Crystal, Symmetry, Method, Remark, Mixing energy relative to RbLiI₂ and KLiI₂ in the Cmcm structure [meV/atom]
orthorhombic Li₂RbKI₄, Amm2, PET-MAD-S 1.6 (machine-learned potential), doubtful: the cell and its end members may not have kept one structure, 1.228